Simulation summary

| Compound | Case | Method | Remark | IR intensity per cell with the field normal to the surface [km/mol] |
|---|---|---|---|---|
| GaN(10-10), with one NH2 on each top Ga and one H on each top N | band of the N-H stretch of hydrogen-bonded NH2 bonded to Ga (one mode per cell) at the reacting site after the step N-H* + SiMe3(NMe2) → N-SiMe3* + HNMe2, 1.0 nm² cell | PBEsol | not checked against measurements; another conformer than in r2SCAN+rVV10; the product may have lower forms | 0.1 |
| amorphous SiO2 with 4.1 OH per nm² | band of the antisymmetric C-H stretch of CH3 bonded to N (the 2nd highest in wavenumber of 3 such; 2 modes per cell) at the reacting site before the step O-H* + (O)2Hf(NEtMe)2* → (O)3Hf(NEtMe)* + HNEtMe (earlier: Hf(NEtMe)4 binds at O-H and loses NEtMe as HNEtMe, then the grafted group loses NEtMe as HNEtMe to another O-H), 1.5 nm² cell | rev-vdW-DF2 | not checked against measurements; one small patch, and a learned potential made the glass | 4.1 |